{"formula": "Ti₅Si₃", "sg": "P6₃/mcm", "case": "Sᵢ center, in equilibrium with H₂S and H₂ at 1 bar each, compound phases excluded", "xc": "RPBE on rescaled r²SCAN geometries", "remark": "not checked against measurements; beyond the dilute limit, so only a formal value", "base-10 logarithm of the solid solubility of sulfur at 100 °C in atoms per matrix atom": 28.7, "base-10 logarithm of the solid solubility of sulfur at 400 °C in atoms per matrix atom": 14.2, "base-10 logarithm of the solid solubility of sulfur at 800 °C in atoms per matrix atom": 7.7}